DD-r²SCANH gives Al2InScN4 (#10) (under 4 GPa pressure) a calculated band gap of 3.2 eV.

HSE06 hybrid DFT predicts that Sn2Mg2Se3Te (#8) (ε_biax = -3% in the (100) plane, all other strains zero) has a calculated band gap of 0.5 eV.

HSE06 hybrid DFT gives Ga2Y (#63) (in the ScGa2 lattice) a calculated band gap of 0.0 eV. Measurements on unstrained Ga2Y (C32, P6/mmm) find a band gap of 0 eV (a metal, no gap).

r2SCAN meta-GGA predicts that Y4SeS3Te2 (#5) has a calculated band gap of 2.1 eV.